Q: What does r2SCAN give for F_O in amorphous Ga-Zn oxide (Ga:Zn = 1:2) (O site, d(Ga–O) = 1.86, 1.87 Å and d(Zn–O) = 2.00 Å in the defect-free cell) (remark: a learned potential made the glass; not checked against measurements; one site in one model)?
A: The ΔE for filling V_O with ½F2 (q = 0 → +1, E_F = E_CBM, negative if favorable) is -4.35 eV and the ΔE for filling V_O with ½F2 (q = +2 → +1, E_F = E_CBM, negative if favorable) is -4.56 eV.

Q: What does r2SCAN+rVV10 give for the band of the O-H stretch of OH bonded to Si (4 modes per cell) on Si(100)-(2×1) with coadsorbed OH and H (one pair per dimer, all OH along one edge of the dimer row) (A_cell = 1.2 nm²) (remark: not checked against measurements; this method's intensities are noisy on Si and Ge, and weak ones by twofold or more)?
A: The infrared intensity I_⊥ (per cell, field perpendicular to the surface plane) is 85 km/mol.

Task: estimate the harmonic transition-state theory on RPBE//rev-vdW-DF2 result for the reaction Al(dmap)* → Al* + dmap* on Ni(111) (dmap: 1-dimethylamino-2-propoxide) (remark: DFT didn't follow the whole path).
Answer: base-10 logarithm of the forward reaction rate constant in s⁻¹ at 200 °C -16.6, base-10 logarithm of the forward reaction rate constant in s⁻¹ at 300 °C -11.6, base-10 logarithm of the forward reaction rate constant in s⁻¹ at 400 °C -8.1 and 300 °C reverse rate constant per site at unit coverages, log10(k/s⁻¹) 7.7

Q: What does r2SCAN give for interstitial H next to interstitial N in monoclinic HfO2 (P21/c) (charge 0, C1 symmetry, local vibrational mode: the 4th highest of 4, mainly a stretch of O-N)?
A: The mode kinetic energy fraction on the defect N is 0.50 and the normalized kinetic energy distribution (KED) weight in the mode for a neighboring O atom 1.48 Å away from the defect's N is 0.47.